DFT results

r²SCAN+rVV10 predicts that the (10-10) surface of ZrTi2N3 in P-3m1 (5.3 Å film) (remark: doubtful: it includes the strain energy of another functional's geometry) has a surface energy σ of 3.03 J m⁻².
PBE+D4 predicts that the Mg5SSe3Te (100) surface in Imm2 (t_film = 8.6 Å) (remark: doubtful: it includes the strain energy of another functional's geometry) has a surface energy σ of 0.55 J m⁻².
In the lab, ZnSe (F-43m) shows a surface energy of 0.6 J/m² ((110) face, fracture energy, fracture experiments). PBEsol+D3(BJ) gives the wurtzite zinc monoselenide (11-20) surface (t_film = 8.1 Å) (remark: doubtful: it includes the strain energy of another functional's geometry) a surface energy σ of 0.61 J m⁻².
SCAN predicts that the ordered Hf0.5Ti0.5O2 (110) surface in I41md (t_film = 7.1 Å) (remark: doubtful: it includes the strain energy of another functional's geometry) has a surface energy σ of 1.27 J m⁻².
PBEsol gives the ditantalum pentoxide (010) surface in Cmmm (t_film = 6.6 Å) (remark: doubtful: it includes the strain energy of another functional's geometry) a surface energy σ of 0.83 J m⁻².
SevenNet-0 (machine-learned potential) gives the beta-iron monoboride (001) surface (t_film = 6.0 Å) a surface energy σ of 2.58 J m⁻².
r²SCAN+SOC gives the (11-20) surface of Hg2Zn2Se2TeS in R3m (10.7 Å film) (remark: doubtful: it includes the strain energy of another functional's geometry) a surface energy σ of 0.14 J m⁻².
PBEsol predicts that the CSi3 (11-20) surface in R3m (t_film = 10.2 Å) has a surface energy σ of 0.97 J m⁻².
r2SCAN predicts that the NiBiP (100) surface in Pca21 (t_film = 12.0 Å) (remark: doubtful: it includes the strain energy of another functional's geometry) has a surface energy σ of 0.43 J m⁻².
PBEsol predicts that the PdNi (001) surface in C2/m (t_film = 17.3 Å) has a surface energy σ of 2.10 J m⁻².
PBEsol predicts that the (010) surface of Fe2SbAsS2 in P-1 (10.8 Å film) (remark: doubtful) has a surface energy σ of 1.24 J m⁻².
MS2 gives the t-hafnium(IV) oxide (100) surface (t_film = 5.3 Å) (remark: doubtful: it includes the strain energy of another functional's geometry) a surface energy σ of 1.95 J m⁻².
LDA gives the (11-20) surface of CdHgSe2 in P3m1 (8.8 Å film) (remark: doubtful: it includes the strain energy of another functional's geometry) a surface energy σ of 0.30 J m⁻².
Experimentally, TaC (phase not stated) has a mean surface energy of 1.29 J/m² (1373 K). PET-OMat-S (machine-learned potential) predicts that the tantalum(IV) carbide (10-10) surface in P63mc (t_film = 11.8 Å) has a surface energy σ of 1.81 J m⁻².
PBEsol gives the Cd2P3Cl (001) surface in C2/c (t_film = 11.3 Å) (remark: doubtful: it includes the strain energy of another functional's geometry) a surface energy σ of 0.86 J m⁻².
MACE-MPA-0 (machine-learned potential) predicts that the ordered Na0.5Li2.5P (11-20) surface in P3m1 (t_film = 10.8 Å) has a surface energy σ of 0.59 J m⁻².
PBEsol gives the ordered Hf0.5Zr0.5Si (100) surface in Pmn21 (t_film = 7.5 Å) a surface energy σ of 2.07 J m⁻².
SevenNet-l3i5 (machine-learned potential) predicts that the orthorhombic nickel monogermanide (100) surface (t_film = 8.1 Å) has a surface energy σ of 1.34 J m⁻².
r2SCAN gives the (0001) surface of Fe3Ni2 in R-3m (8.1 Å film) (remark: doubtful: it includes the strain energy of another functional's geometry) a surface energy σ of 2.34 J m⁻².
PBE predicts that the (11-20) surface of YAuGe in P63mc (8.9 Å film) has a surface energy σ of 1.23 J m⁻².
PBE predicts that the M'-yttrium orthotantalate (010) surface (t_film = 16.3 Å) (remark: doubtful: it includes the strain energy of another functional's geometry) has a surface energy σ of 0.60 J m⁻².
PBEsol gives the WRuP2 (010) surface in Pmn21 (t_film = 5.8 Å) a surface energy σ of 2.34 J m⁻².
PBE+D3(BJ) predicts that the (11-20) surface of Al2PAs in P3m1 (11.9 Å film) (remark: doubtful: it includes the strain energy of another functional's geometry) has a surface energy σ of 0.94 J m⁻².
PBE+D3 predicts that the In2GaP3 (11-20) surface in P3m1 (t_film = 6.1 Å) (remark: doubtful: it includes the strain energy of another functional's geometry) has a surface energy σ of 0.85 J m⁻².